DFT results

CH3C(C)NH adsorbed on Pt(111); rev-vdW-DF2; minimum adsorbate–surface C–Pt distance: 2.00 angstrom; minimum adsorbate–surface N–Pt distance: 2.07 angstrom; d_max(C-C) within the adsorbate: 1.49 angstrom; internal C-H bond length of the adsorbate: 1.10 angstrom; internal C-N bond length of the adsorbate: 1.31 angstrom; internal N-H bond length of the adsorbate: 1.02 angstrom